Simulation summary

With r2SCAN, we obtain for cubic Co3PtN in #221 (biaxial ε∥ = +1%, (001) plane) an electronic density of states near the Fermi level (within about 0.2 eV) of 0.763 states/eV per atom, a spin polarisation near the Fermi level of -79.95 %, a maximum spin magnetic moment on a single atom of 1.784 μB, an E_strained − E_unstrained of 2.760 meV per atom and an average in-plane normal stress (+ tensile, − compressive) of 3.971 GPa.

Calculations on cubic YMnF6 in #225 with LDA yield an electronic density of states near the Fermi level (within about 0.2 eV) of 0.482 states/eV per atom, a spin polarisation near the Fermi level of 100 % and a maximum spin magnetic moment on a single atom of 3.568 μB.

With HSE03, we obtain for monoclinic Cu2Te2S in #12 an electronic density of states near the Fermi level (within about 0.2 eV) of 0.308 states/eV per atom.

Calculations on tetragonal V2Co3 in #139 with PBEsol yield an electronic density of states near the Fermi level (within about 0.2 eV) of 0.960 states/eV per atom, a spin polarisation near the Fermi level of -17.87 % and a maximum spin magnetic moment on a single atom of 1.144 μB.

With PBEsol, we obtain for tetragonal YNb2Ru3 in #123 an electronic density of states near the Fermi level (within about 0.2 eV) of 0.924 states/eV per atom, a modulus of rigidity (Hill average) of 62.07 GPa, a Hill-averaged Young's modulus of 165.8 GPa, a C11 of 301.1 GPa, a C12 of 111.8 GPa and a C13 of 127.0 GPa.

With optB88-vdW, we obtain for fluorite-type nickel disilicide (+3% strain along [110], no Poisson relaxation) an electronic density of states near the Fermi level (within about 0.2 eV) of 0.322 states/eV per atom, a mean magnitude of the group velocity on the Fermi surface of 6.946 10⁵ m/s, an E_strained − E_unstrained of 6.612 meV per atom and a uniaxial stress (+ tensile, − compressive) of 5.199 GPa.

With r2SCAN+D3(BJ), we obtain for rhombohedral InGa2B2As5 in #160 (in the unit cell of InGa2B2P5) an electronic density of states near the Fermi level (within about 0.2 eV) of 0.068 states/eV per atom.

With HSE06, we obtain for HfIr2Ga in I4/mmm an electronic density of states near the Fermi level (within about 0.2 eV) of 0.172 states/eV per atom and a mean magnitude of the group velocity on the Fermi surface of 10.85 10⁵ m/s.

Calculations on tetragonal TiWCu in #129 (biaxial ε∥ = +3.6%, (110) plane) with LAK yield an electronic density of states near the Fermi level (within about 0.2 eV) of 0.489 states/eV per atom.

Calculations on hexagonal NaCuGa2O4 in #187 with WC yield an electronic density of states near the Fermi level (within about 0.2 eV) of 0.168 states/eV per atom.

Calculations on cubic CaPdAg4 in #216 with SCAN+rVV10 yield an electronic density of states near the Fermi level (within about 0.2 eV) of 0.250 states/eV per atom.

Calculations on tetragonal ruthenium dioxide in #136 (biaxial ε∥ = -1.5%, (001) plane) with r2SCAN yield an electronic density of states near the Fermi level (within about 0.2 eV) of 0.482 states/eV per atom, an E_strained − E_unstrained of 6.724 meV per atom and an average in-plane normal stress (+ tensile, − compressive) of -7.108 GPa.

Calculations on tetragonal ordered NbVGe0.5Si0.5 in #99 with r2SCAN yield an electronic density of states near the Fermi level (within about 0.2 eV) of 0.502 states/eV per atom.

Calculations on tetragonal Ru6ZnSi in #123 with HSE06 yield an electronic density of states near the Fermi level (within about 0.2 eV) of 0.706 states/eV per atom, a modulus of rigidity (Hill average) of 107.2 GPa, a Hill-averaged Young's modulus of 286.5 GPa, a C11 of 409.5 GPa, a C12 of 259.0 GPa and a C13 of 219.5 GPa.

With PBEsol, we obtain for monoclinic ordered In0.5Ga1.5PBi in #6 an electronic density of states near the Fermi level (within about 0.2 eV) of 0.171 states/eV per atom.

With LDA, we obtain for tetragonal LaCuAl2Ga in #107 (biaxial ε∥ = +3%, (001) plane) an electronic density of states near the Fermi level (within about 0.2 eV) of 0.290 states/eV per atom, an E_strained − E_unstrained of 13.38 meV per atom and an average in-plane normal stress (+ tensile, − compressive) of 3.890 GPa.

With AM05, we obtain for B2 AuMg in #221 (biaxial ε∥ = +2.25%, (001) plane) an electronic density of states near the Fermi level (within about 0.2 eV) of 0.284 states/eV per atom and a mean magnitude of the group velocity on the Fermi surface of 13.36 10⁵ m/s.

With r2SCAN, we obtain for tetragonal IrCuZn4 in #123 an electronic density of states near the Fermi level (within about 0.2 eV) of 0.305 states/eV per atom, a free-carrier plasma energy averaged over all directions of 6.245 eV, a basal-plane Drude plasma energy ħω_p of 6.253 eV, an ωp ∥ c of 6.231 eV, a ρ × λ (directional average) of 11.95 10⁻¹⁶ Ω m² and a resistivity–mean free path product in the basal plane of 11.94 10⁻¹⁶ Ω m².

Calculations on Ta2Nb3C2N3 in P-6m2 with HSE06 yield an electronic density of states near the Fermi level (within about 0.2 eV) of 0.320 states/eV per atom.

Calculations on monoclinic Au2Cu2In in #12 with HSE06 yield an electronic density of states near the Fermi level (within about 0.2 eV) of 0.244 states/eV per atom.

Calculations on C11b Cr2Al in I4/mmm (-1% uniaxial strain along [100]) with SCAN yield an electronic density of states near the Fermi level (within about 0.2 eV) of 0.715 states/eV per atom, a mean magnitude of the group velocity on the Fermi surface of 3.285 10⁵ m/s, an E_strained − E_unstrained of 1.331 meV per atom and a uniaxial stress (+ tensile, − compressive) of -3.302 GPa.

With PBEsol, we obtain for tetragonal NbAu2 in #139 an electronic density of states near the Fermi level (within about 0.2 eV) of 0.731 states/eV per atom and a mean magnitude of the group velocity on the Fermi surface of 3.440 10⁵ m/s.

Calculations on orthorhombic ordered Ge0.5Si2.5C in #38 (external pressure of 3 GPa) with GFN1-xTB (tight binding) yield an electronic density of states near the Fermi level (within about 0.2 eV) of 0.151 states/eV per atom.

With PBEsol, we obtain for trigonal VTiSiC3 in #156 (external pressure of 1.5 GPa) an electronic density of states near the Fermi level (within about 0.2 eV) of 0.428 states/eV per atom.

Calculations on TaAlIr3 in Cmcm with r2SCAN+SOC yield an electronic density of states near the Fermi level (within about 0.2 eV) of 0.425 states/eV per atom.

Calculations on tetragonal TiMo in #139 with PBEsol yield an electronic density of states near the Fermi level (within about 0.2 eV) of 1.297 states/eV per atom.

Calculations on hexagonal vanadium nitride in #189 (in the unit cell of TiN) with PBEsol yield an electronic density of states near the Fermi level (within about 0.2 eV) of 0.394 states/eV per atom.

Calculations on CrB in Cmcm (+3.6% shear strain between [100] and [010]) with PBEsol yield an electronic density of states near the Fermi level (within about 0.2 eV) of 0.665 states/eV per atom, a mean magnitude of the group velocity on the Fermi surface of 3.427 10⁵ m/s, an E_strained − E_unstrained of 7.742 meV per atom and a shear stress of 8.463 GPa.

Calculations on WCo in Pmma (-0.75% biaxial strain in the (001) plane) with TASK yield an electronic density of states near the Fermi level (within about 0.2 eV) of 0.799 states/eV per atom and a mean magnitude of the group velocity on the Fermi surface of 4.133 10⁵ m/s.

Calculations on trigonal Ga3NAs2 in #156 (biaxial ε∥ = +1.2%, (10-10) plane) with rev-vdW-DF2 yield an electronic density of states near the Fermi level (within about 0.2 eV) of 0.097 states/eV per atom.

With HSE06, we obtain for inverse perovskite Sc3InN (under uniaxial strain of -1.2% in the [110] direction) an electronic density of states near the Fermi level (within about 0.2 eV) of 0.398 states/eV per atom, an E_strained − E_unstrained of 1.779 meV per atom and a uniaxial stress (+ tensile, − compressive) of -2.741 GPa.

Calculations on hexagonal trimanganese silicide in #194 with HSE06 (remark: not the ground state) yield an electronic density of states near the Fermi level (within about 0.2 eV) of 0.528 states/eV per atom, a spin polarisation near the Fermi level of -50.84 % and a maximum spin magnetic moment on a single atom of 4.117 μB. When Mn3Si (Heusler type, Fm-3m) is measured, the ordered moment is 0.2 μB (for Mn, Mn II site, approximate).